Computed values

Task: estimate the band alignment in G0W0 (on r2SCAN's bands) result for the (100) surface of CdBe2S3 [Fdd2].
Answer: E_vac − E_VBM at the G0W0 level 7.38 eV and one-shot GW electron affinity at the most stable facet 2.82 eV